r²SCAN+U+rVV10 predicts that a (101)-oriented Mn₂Rb₃Cl₇ surface (#139) (a half-occupied layer of Rb termination above Cl, Rb and Cl, from the bulk band edges) has an ionization energy of 6.02 eV.
HSE06 gives a (100)-oriented RbLi₆B₂O₆F surface (#62) (Li₄O₂ termination above F, from the bulk band edges) an ionization energy of 5.58 eV.